DFT-r2SCAN gives glassy 76.7SiO2-12.2Al2O3-4.1La2O3-7ZnO (mol%) (remark: a learned potential made the glass) a static dielectric constant of 5.86. DFT-r2SCAN gives glassy 66.7ZrO2-20.7Y2O3-12.7Al2O3 (mol%) (remark: a learned potential made the glass) a static dielectric constant of 18.7. DFT-r2SCAN gives glassy 62.3HfO2-16.9Y2O3-13Al2O3-7.8ZrO2 (mol%) (remark: a learned potential made the glass) a static dielectric constant of 16.8. DFT-r2SCAN predicts that glassy 56HfO2-29.7TiO2-10.3Al2O3-4Y2O3 (mol%) (remark: a learned potential made the glass) has a static dielectric constant of 20.4. DFT-r2SCAN predicts that amorphous Si78Sr16Al6 oxide (remark: a learned potential made the glass) has a static dielectric constant of 5.73. DFT-r2SCAN predicts that glassy 64ZnO-20ZrO2-16SnO2 (mol%) (remark: a learned potential made the glass) has a static dielectric constant of 15.9. DFT-r2SCAN gives amorphous Hf61Si39 oxide (remark: a learned potential made the glass) a static dielectric constant of 12.3. DFT-r2SCAN gives glassy Si0.63Al0.37O0.761N0.703 (remark: a learned potential made the glass) a static dielectric constant of 8.02. DFT-r2SCAN predicts that glassy Si0.7Y0.3O1.105N0.497 (remark: a learned potential made the glass) has a static dielectric constant of 9.83. DFT-r2SCAN gives glassy B41N19H40 (ρ = 2.139 g/cm³) (remark: a learned potential made the glass) a static dielectric constant of 7.42. DFT-r2SCAN gives glassy Ge21Sb6Se73 (remark: a learned potential made the glass) a static dielectric constant of 9.75. DFT-r2SCAN gives glassy 49.4SnO2-16.9Ga2O3-13In2O3-20.8ZnO (mol%) (remark: a learned potential made the glass) a static dielectric constant of 15.0. DFT-r2SCAN predicts that glassy Hf0.91La0.09O1.019N0.624 (remark: a learned potential made the glass) has a static dielectric constant of 24.8. DFT-r2SCAN gives glassy 83.7ZrO2-12.8Sc2O3-3.5Al2O3 (mol%) (remark: a learned potential made the glass) a static dielectric constant of 24.0. DFT-r2SCAN gives glassy Al0.54Ba0.25Si0.16Sr0.05O1.187N0.162 (remark: a learned potential made the glass) a static dielectric constant of 10.0. DFT-r2SCAN predicts that glassy Ga30Ge25Te12Se33 (remark: a learned potential made the glass) has a static dielectric constant of 17.2. DFT-r2SCAN predicts that glassy 63.9ZrO2-19.7Al2O3-16.3Ta2O5 (mol%) (remark: a learned potential made the glass) has a static dielectric constant of 18.3. DFT-r2SCAN gives glassy Si0.9Y0.1O0.818N0.755 (remark: a learned potential made the glass) a static dielectric constant of 6.93. DFT-r2SCAN predicts that amorphous Si87Al13 oxynitride with 87% N (remark: a learned potential made the glass) has a static dielectric constant of 8.55. DFT-r2SCAN predicts that amorphous Hf53Si40Zr7 oxynitride with 34% N (remark: a learned potential made the glass) has a static dielectric constant of 15.0. DFT-r2SCAN predicts that glassy 37.7Al2O3-29ZnO-26.1SiO2-7.2La2O3 (mol%) (remark: a learned potential made the glass) has a static dielectric constant of 10.4. DFT-r2SCAN gives glassy Ge26As38Se36 (remark: a learned potential made the glass) a static dielectric constant of 12.5. DFT-r2SCAN gives amorphous Si71Mg29 oxide (remark: a learned potential made the glass) a static dielectric constant of 5.50. DFT-r2SCAN gives amorphous Ta62Ti38 oxide (remark: a learned potential made the glass) a static dielectric constant of 22.2.